DFT results

crystal	symmetry	system	method	remark	result	experiment
ReFe3	P63/mmc	(0001) surface, 4.0 Å film	PET-OMat-S (machine-learned potential)	-	specific surface energy 2.7 J m-2	-
arsenic(III) telluride	C2/m, No. 12	-	PBE0@PBE	doubtful: the step to a band edge, which was taken from another method's bands, may not hold here	computed electronic band gap 1.0 eV	band gap 1.0 eV (298 K)
GeSiO4	Cmmm	(100) surface, 12.3 Å film	r2SCAN	-	electron affinity χ 5.2 eV	-
CdI2-type magnesium diiodide	-	-	HSE06@PBE	-	computed direct band gap 4.717 eV	-